According to PBEsol, a neutral Zn-on-Sc antisite in MgScCuZn (space group F-43m) (32-atom cell) has a density of electronic states g(E) within roughly 0.4 eV on either side of the Fermi level of 0.532 states/eV per atom.
According to r²SCAN, a neutral iridium vacancy (site 3 of 3) in As1 Ir4 La2 P3 (space group P$\bar{4}$m2) (periodic cell with 30 atoms) has a density of electronic states g(E) within roughly 0.4 eV on either side of the Fermi level of 0.458 states/eV per atom.
According to GAM, As1 Cu1 Zr4 (space group P4/mcc) has a density of electronic states g(E) within roughly 0.4 eV on either side of the Fermi level of 0.926 states/eV per atom.
At the PBEsol level, a nickel-on-zinc substitution (6-fold site) in Au6 Sn1 Zn8 (space group R$\bar{3}$) (1-in-16 replacement) shows a density of electronic states g(E) within roughly 0.4 eV on either side of the Fermi level of 0.322 states/eV per atom.
At the EV93 level, a neutral selenium interstitial in Hf1 Se3 Te1 Ti1 (space group P2$_{1}$/m) (periodic cell with 24 atoms) shows a density of electronic states g(E) within roughly 0.4 eV on either side of the Fermi level of 0.307 states/eV per atom.
At the r²SCAN level, a neutral Mo vacancy in Zr2MoRh (space group P4/mmm) (32-atom cell) shows a density of electronic states g(E) within roughly 0.4 eV on either side of the Fermi level of 0.860 states/eV per atom.
According to r²SCAN, a neutral sulfur vacancy (site 4 of 10) in Mo1 Nb1 S10 Ta3 (space group R3m) (periodic cell with 45 atoms) has a density of electronic states g(E) within roughly 0.4 eV on either side of the Fermi level of 0.474 states/eV per atom.
According to HSE06, a neutral silicon vacancy (site 6 of 7) in Ge1 Si7 Ti3 V1 (space group P2) (periodic cell with 36 atoms) has a density of electronic states g(E) within roughly 0.4 eV on either side of the Fermi level of 0.306 states/eV per atom.
At the r2SCAN+SOC level, C1 N4 V2 W3 (space group Amm2) shows a density of electronic states g(E) within roughly 0.4 eV on either side of the Fermi level of 0.363 states/eV per atom.
At the rev-vdW-DF2 level, TaW3S5Se3 (space group P1) shows a density of electronic states g(E) within roughly 0.4 eV on either side of the Fermi level of 0.265 states/eV per atom.
At the HSEsol level, Ga substituting for Nb (12-fold site) in Nb3B2 (space group P4/mbm) (1 in 18) shows a density of electronic states g(E) within roughly 0.4 eV on either side of the Fermi level of 0.264 states/eV per atom.
At the PBEsol level, a neutral tantalum vacancy (8-fold site) in Ta3 W4 (space group I4/mmm) (periodic cell with 35 atoms) shows a density of electronic states g(E) within roughly 0.4 eV on either side of the Fermi level of 0.696 states/eV per atom.
At the MS0 level, a neutral tellurium vacancy (site 3 of 6) in Hf1 Pt1 Te6 Zr1 (space group P3m1) (periodic cell with 36 atoms) (remark: doubtful: the average over energy may be far from the value at the Fermi level itself, and can even change the other way) shows a density of electronic states g(E) within roughly 0.4 eV on either side of the Fermi level of 0.352 states/eV per atom.
At the MS0 level, a neutral indium interstitial in Co1 In1 Sb1 (space group F$\bar{4}$3m) (periodic cell with 24 atoms) shows a density of electronic states g(E) within roughly 0.4 eV on either side of the Fermi level of 0.433 states/eV per atom.
At the r²SCAN level, a neutral gallium-on-calcium antisite defect in Ca2 Ga4 Ni1 Rh3 (space group P$\bar{4}$m2) (periodic cell with 30 atoms) shows a density of electronic states g(E) within roughly 0.4 eV on either side of the Fermi level of 0.393 states/eV per atom.
At the r2SCAN+rVV10 level, Co substituting for Mn in Mn2Pd4SnSb (space group R-3m) (1 in 8) shows a density of electronic states g(E) within roughly 0.4 eV on either side of the Fermi level of 0.406 states/eV per atom, a spin polarization around the Fermi energy of -11.37 %, a total spin magnetic moment of the cell of 32.9 μB and a largest atomic spin magnetic moment of 4.294 μB.